orthorhombic cesium praseodymium cadmium telluride CsPrCdTe3 [Cmcm, orthorhombic] by r²SCAN+rVV10 -> enthalpy of formation -1.3 eV per atom
SrP2 [P21/c] by DFT-r2SCAN -> enthalpy of formation -1.0 eV per atom
hexagonal delafossite CuYO2 by r²SCANh -> enthalpy of formation -2.6 eV per atom
Pr4AsSe3 [I4/mmm] by r²SCAN+rVV10 -> enthalpy of formation -2.1 eV per atom
orthorhombic barium copper telluride BaCu2Te2 [Pnma, orthorhombic] by DFT-r2SCAN -> enthalpy of formation -0.9 eV per atom
tetragonal In2MgGeN4 [I-42m, tetragonal] by DFT-HSE06 -> enthalpy of formation -0.2 eV per atom
orthorhombic vanadium tungsten manganese boride VW2MnB4 [Pmm2, orthorhombic] by DFT-r2SCAN -> enthalpy of formation -0.6 eV per atom
orthorhombic titanium molybdenum boride TiMoB2 [Amm2, orthorhombic] by DFT-r2SCAN -> enthalpy of formation -0.9 eV per atom